Computed values

Within rev-vdW-DF2, Sn2Ge2TeSSe2 in Pm (periodic 1/1 multilayer) is found to have a me* of 0.23 m₀.
Within MACE-MPA-0 (machine-learned potential), InGa2P3 in P3m1 is found to have a volume of 22.8 Å^3/atom.